Calculated properties

Calculations on the band of the torsion of CH3 bonded to C (one mode per cell) at the reacting site after the step O-H* + SiMe3(NEt2) → O-SiMe2(NEt2)* + CH4 on OH-terminated amorphous SiO2 (4.1 OH nm⁻²) (1.5 nm² cell) with PBEsol (remark: such values missed their lab check in r2SCAN+rVV10; one small patch, and a learned potential made the glass; the product may have lower forms; less sure, as it couples to atoms that were held) yield a harmonic vibrational frequency of 282 cm⁻¹. With rev-vdW-DF2, we obtain for the band of the Si-N stretch of NH2 bonded to Si (mixed with the motion of the slab's own bonds; 5 modes per cell) at the reacting site before the step Mo(CO)6 → Mo(CO)5* + CO on β-Si3N4(0001) functionalized with NH2 at 6.0/nm² and NH at 6.0/nm² (1.5 nm² cell) (remark: such values missed their lab check in r2SCAN+rVV10) an intensity-weighted average harmonic wavenumber of 810 cm⁻¹. Calculations on the band of the skeletal bend at N bonded to two C and two Ru (mixed with the rock of CH3 bonded to N; skeletal bend at N bonded to two C, Ru and Ti; the higher in wavenumber of 2 such; 2 modes per cell) at the reacting site after the step Ti(NMe2)4 → Ti(NMe2)3* + NMe2* on bare Ru(0001) (1.0 nm² cell) with rev-vdW-DF2 (remark: such values missed their lab check in r2SCAN+rVV10; the product may have lower forms) yield an intensity-weighted average harmonic wavenumber of 510 cm⁻¹. With PBEsol, we obtain for the band of the wag of CH2 bonded to C and Ru (mixed with the bend of OH bonded to two Al; 2 modes per cell) at the reacting site after the step Ru(dmbd)(CO)3 → Ru(dmbd)(CO)2* + CO (dmbd = 2,3-dimethylbutadiene) on hydroxyl-covered (0001) face of alpha-Al2O3 with 15.3 bridged OH groups/nm² (1.4 nm² cell) (remark: such values missed their lab check in r2SCAN+rVV10; the product may have lower forms) an intensity-weighted average harmonic wavenumber of 945 cm⁻¹. With RPBE at r2SCAN's lattice, we obtain for the scandium-beryllium pair (Sc_Ga–Be_i) in wurtzite GaN [P63mc] (charge +2, Cs symmetry, local vibrational mode: the 2nd highest of 7) a harmonic frequency of 826 cm⁻¹. Calculations on the band of the bend of OH bonded to Si (mixed with the Si-O stretch of OH bonded to Si; motion of the slab's own bonds; the lower in wavenumber of 2 such; one mode per cell) at the reacting site before the step O-H* + O-MoO2Cl* → (O)2MoO2* + HCl (earlier: MoO2Cl2 binds at O-H and loses Cl as HCl) on Si(100)-(2×1), with one OH and one H on each dimer, and every OH on the same side of the row (1.2 nm² cell) with rev-vdW-DF2 yield a harmonic vibrational frequency of 874 cm⁻¹. With r2SCAN+rVV10, we obtain for a loss peak (mostly the O-H stretch of hydrogen-bonded OH bonded to Ga and In) in the infrared difference spectrum (after less before, reacting groups only, field normal to the surface, 20 cm-1 line width) of the step O-SiH2(NHtBu)* + H2O → O-SiH2(OH)* + tBuNH2 (earlier: SiH2(NHtBu)2 binds at O-H and loses NHtBu as tBuNH2) on OH-terminated amorphous InGaZnO4 (6.9 OH nm⁻²) (1.2 nm² cell) (remark: such values missed their lab check in r2SCAN+rVV10; one small patch, and a learned potential made the glass; the product may have lower forms) a harmonic vibrational frequency of 3205 cm⁻¹. Calculations on the band of the bend of OH bonded to two Hf (the highest in wavenumber of 3 such; one mode per cell) at the reacting site after the step O-H* + HfBr4 → O-HfBr3* + HBr on hydroxylated monoclinic HfO2(-111), with 2.3 terminal OH and 2.3 bridging OH per nm² (1.3 nm² cell) with PBEsol (remark: such values missed their lab check in r2SCAN+rVV10; the product may have lower forms) yield a harmonic vibrational frequency of 1155 cm⁻¹. With r2SCAN+rVV10, we obtain for the band of the O-H stretch of weakly hydrogen-bonded OH bonded to Si (one mode per cell) at the reacting site after the step O-H* + Hf(NMe2)4 → O-Hf(NMe2)3* + HNMe2 on OH-terminated 4H-SiC(0001) (one OH per surface Si atom) (1.0 nm² cell) (remark: an idealized termination; the product may have lower forms) a harmonic vibrational frequency of 3702 cm⁻¹ and a harmonic frequency with H replaced by D of 2693 cm⁻¹. Calculations on the band of the N-C stretch of CH2 bonded to two Mo and N (mixed with the N-C stretch of CH3 bonded to N; one mode per cell) at the reacting site after the step NMe2* → MeN=CH2* + H* (earlier: NMe2 is adsorbed alone) on bare Mo(110) (1.1 nm² cell) with r2SCAN+rVV10 (remark: such values missed their lab check in r2SCAN+rVV10; the product may have lower forms) yield a harmonic vibrational frequency of 885 cm⁻¹. With HSE06 at r2SCAN's lattice, we obtain for the vacancy-hydrogen pair (V_O–H_i) in zircon (ZrSiO4) (charge -3, C1 symmetry, local vibrational mode: the highest of 3, mainly a stretch of Zr-H) a harmonic frequency of 1676 cm⁻¹. Calculations on a native phosphorus interstitial in zinc-blende InP (charge +1, Cs symmetry, local vibrational mode: the 2nd highest of 7 found about its light atoms) with RPBE at r2SCAN's lattice yield a harmonic mode frequency ω (64-site supercell, Brillouin zone sampled at one point) of 394 cm⁻¹.